Computed values

According to HISS+SOC, the (100) double perovskite AuAgCs2Cl6 surface (I4/mmm) (14.4 Å film) has a calculated band-gap energy of 2.57 eV.
According to r²SCAN+SOC, the (100) In2Pd5Ge surface (Pbam) (8.4 Å film) has a workfunction of 4.50 eV.
According to PET-MAD-S 1.6 (machine-learned potential), the (10-10) SnPd2Y surface (P63/mmc) (3.9 Å film) has a γ_surf of 1.67 J/m2.
According to DFT-r2SCAN, the (11-20) Ni4MgP2 surface (R-3m) (7.5 Å film) has an average distance from each atom to its closest neighbor of 2.260 Å, a distance between the top and bottom atomic planes of the slab of 5.856 Å and a minimum atomic pair distance r_min of 2.169 Å.
At the vdW-DF3-opt2 level, the (001) surface of MgIn2 (C2/c) (20.6 Å film) shows a workfunction of 4.03 eV.
According to vdW-DF3-opt2, Zr5Ge4 (P63/mcm) has an electronic density of states near the Fermi level (within about 0.4 eV) of 0.536 states/eV per atom.
According to r²SCAN+D3(BJ), SnZrS2Te2 (P3m1) has an electronic density of states near the Fermi level (within about 0.4 eV) of 0.312 states/eV per atom.
At the DFT-r2SCAN level, the (11-20) AlZnHf4N2 surface (P-6m2) (4.8 Å film) shows a γ_surf of 2.07 J/m2.
At the PBEsol+DMFT level, a neutral Au-on-Pd antisite in Zr4PdAu (P4/mmm) (24-atom cell) shows a largest screened d-shell local moment in the paramagnetic phase of 0.029 Bohr magnetons and a largest instantaneous d-electron local moment of 0.779 Bohr magnetons.
At the DFT-PBEsol level, the (100) Zn9Hf2Sc surface (C2/m) (4.2 Å film) shows a workfunction of 4.22 eV.
At the vdW-DF-cx level, Pt3IrGe4 (Pm) shows an electronic density of states near the Fermi level (within about 0.4 eV) of 0.278 states/eV per atom.
According to r²SCAN+SOC, the (10-10) Al3Au2IrHf3 surface (P-62m) (5.8 Å film) has an electronic density of states near the Fermi level (within about 0.2 eV) of 0.695 states/eV per atom.
At the r²SCAN+SOC level, the (110) surface of PtAuGa2 (Pmc21) (9.3 Å film) (remark: doubtful: it includes the strain energy of another functional's geometry) shows a γ_surf of 1.03 J/m2.
According to DFT-PBEsol, the Vac_Sc⁰ defect in CoScH3 (Cmcm) (40-atom cell) (remark: doubtful: the average over energy may be far from the value at the Fermi level itself, and can even change the other way) has an electronic density of states near the Fermi level (within about 0.4 eV) of 0.263 states/eV per atom.
According to DFT-PBEsol, a (001)-cut slab of Ir2Mo (about 11 Å thick ({0001} on the underlying hexagonal axes), with Rh for the outermost Ir) has a workfunction of 4.90 eV.
According to DFT-PBEsol, BiLuO4 (P21/c) has a lowest zone-center optical phonon frequency (negative if imaginary) of 55.23 cm⁻¹.
At the DFT-r2SCAN level, the (100) Pd3Ca2 surface (P4/mbm) (7.0 Å film) shows a γ_surf of 1.03 J/m2.
According to DFT-HSE06, the (100) InIr8 surface (I4/mmm) (8.2 Å film) has a workfunction of 4.67 eV.
At the CAM-B3LYP+SOC level, the As_N defect (site 1 of 4) in GaIn6N7 (I-4m2) (7.14% As) shows a calculated max. energy gap near EF of 2.748 eV and a calculated highest occupied to lowest unoccupied eigenvalue gap of 2.748 eV.
According to HSEsol+SOC, a (100) film of SnTe5 (about 11 Å thick, with S for the outermost Te) has an electronic density of states near the Fermi level (within about 0.2 eV) of 0.343 states/eV per atom.
According to DFT-r2SCAN, the Vac_Cu⁰ defect in CuAuCs4As2 (C2/m) (32-atom cell) has a mean outward displacement of first-shell atoms from the defect site of 0.083 Å and a largest atomic shift in the host crystal of 0.181 Å.
According to DFT-r2SCAN, the Y_Hf defect in V2Hf2C3 (C2/m) (1 in 10) has a cell length a of 10.78 Å, a lattice constant b of 3.166 Å, a cell parameter along the c axis of 5.283 Å, a doped-site bond distance d_avg, averaged over the 5 nearest neighbours of 2.401 Å and a relative change in volume per atom of 1.470 %.
At the PET-OMAD-S+D3(BJ) (machine-learned potential) level, Be2LiNaAs2 (P-3m1) shows a G_Hill of 39.93 GPa, a VRH Young's modulus of 95.38 GPa, a single-crystal elastic constant C11 of 185.4 GPa, a single-crystal elastic constant C12 of 42.57 GPa, a single-crystal elastic constant C13 of 15.56 GPa and a single-crystal elastic constant C33 of 49.68 GPa.
According to DFT-HSE06, CuI2Br (P21/m) has a calculated band-gap energy of 1.49 eV.
At the DFT-PBEsol level, Ir2VTeSe5 (Cm) shows a calculated band-gap energy of 0.00 eV.
At the DFT-PBEsol level, the (001) AlTa2O6 surface (P42/mnm) (8.9 Å film) shows a γ_surf of 2.18 J/m2.
At the PBEsol+DMFT level, CdMn2Ti (P4/mmm) shows a largest screened d-shell local moment in the paramagnetic phase of 2.277 Bohr magnetons and a largest instantaneous d-electron local moment of 2.844 Bohr magnetons.
According to TM, TmPtSb (F-43m) has an electronic density of states near the Fermi level (within about 0.4 eV) of 1.735 states/eV per atom, a spin polarization near EF of -80.61 % and a largest on-site spin moment of 1.617 Bohr magnetons.
At the DFT-PBEsol level, a sheet of ScBiTe3 (remark: doubtful) shows an electron affinity of 4.48 eV.
According to DFT (LDA), Co2FeW (P4/mmm) has an electronic density of states near the Fermi level (within about 0.4 eV) of 1.034 states/eV per atom.
At the vdW-DF3-opt2 level, a free-standing 2D crystal of Sb2S2Te (R3m) (2 layers) (remark: doubtful) shows a valence band maximum below the vacuum level of 4.63 eV.
According to DFT-PBEsol, the Ga_In defect (site 3 of 3) in In5Sc3 (Cmmm) (1 in 20) has a substitutional energy of -0.04 eV.